Task: estimate the DFT-LDA result for Na₂MgHfTe₄ (space group P2/m, #10).
Answer: formation energy -0.9 eV/atom

Task: estimate the PBEsol+D3(BJ) result for MgCdSeS (space group Pc) (remark: doubtful: it includes the strain energy of another functional's geometry).
Answer: formation energy -0.9 eV/atom